Calculated properties

1. (001) AlTi$_8$ surface in #139, 7.9 Å film: vdW-DF3-opt2 D(E) averaged from about 0.2 eV below to about 0.2 eV above E$_F$ 1.606 states/eV per atom
2. dimanganese boride (Mn$_2$B) in #70, (010)-oriented surface, 5.3 Å film: LDA (remark: doubtful) D(E) averaged from about 0.2 eV below to about 0.2 eV above E$_F$ 1.089 states/eV per atom, spin polarization near E$_F$ 4.97 %, largest atomic spin magnetic moment 3.346 Bohr magnetons
3. InLaZn$_2$, slab model of the (001) surface, about 8 Å thick (on the ordered crystal's own axes): r2SCAN D(E) averaged from about 0.2 eV below to about 0.2 eV above E$_F$ 0.581 states/eV per atom
4. (001) AuMg$_8$Rh$_2$ surface in #12, 12.4 Å film: r2SCAN (remark: doubtful) D(E) averaged from about 0.2 eV below to about 0.2 eV above E$_F$ 0.339 states/eV per atom